{"compound": "ScTm3Na4Te8", "space_group": "R-3m, no. 166", "method": "r2SCAN+rVV10", "distance to the next valence band [eV]": 0.00}
{"compound": "Cr2CoRh", "space_group": "Pmmm", "method": "DFT (r2SCAN)", "plasma frequency [eV]": 3.72, "rms Fermi velocity [×10⁵ m/s]": 2.83, "resistivity times mean free path [×10⁻¹⁶ Ω m²]": 10.8, "lowest plasma frequency [eV]": 3.07, "highest plasma frequency [eV]": 4.38, "resistivity times mean free path along best axis [×10⁻¹⁶ Ω m²]": 7.76}
{"compound": "WCu2O5", "space_group": "C2/m, no. 12", "method": "hybrid DFT (HSE06)", "sizes of the largest moments within atomic spheres (Cu) [μB]": 0.75, "sizes of the largest moments within atomic spheres (O) [μB]": 0.17}
{"compound": "Co2Ni3Pd", "space_group": "R-3m", "method": "DFT (r2SCAN)", "plasma frequency [eV]": 6.24, "rms Fermi velocity [×10⁵ m/s]": 4.30, "resistivity times mean free path [×10⁻¹⁶ Ω m²]": 7.10, "lowest plasma frequency [eV]": 5.11, "highest plasma frequency [eV]": 6.74, "resistivity times mean free path along best axis [×10⁻¹⁶ Ω m²]": 5.63}
{"compound": "MoP2O7", "space_group": "P21", "method": "r2SCAN+U", "mean spins with what they induce (Mo) [μB]": 2}
{"compound": "Cu2GeSe4", "space_group": "I-42m, no. 121", "method": "DFT (r2SCAN)", "quadrupole coupling size (Ge) [MHz]": 0.424, "highest NQR line (Ge) [MHz]": 0.071, "field gradient Vzz (Se) [×10²¹ V/m²]": 24.7, "field gradient's asymmetry (Se)": 0.20}
{"compound": "La2Ni2Pt5In", "space_group": "P4/mbm", "method": "DFT (r2SCAN)", "electrons per atom (filled shells, La 5d)": 2.2, "band centre from the Fermi level (filled shells, La 5d) [eV]": -3.35, "electrons per atom (filled shells, La 4f)": 0.3, "band centre from the Fermi level (filled shells, La 4f) [eV]": -2.17, "electrons per atom (filled shells, Ni 3d)": 8.9, "band centre from the Fermi level (filled shells, Ni 3d) [eV]": -1.43}
{"compound": "C12H16N3O2", "space_group": "C2/c, no. 15", "method": "r2SCAN+rVV10", "site moments (O) [μB]": 0.18}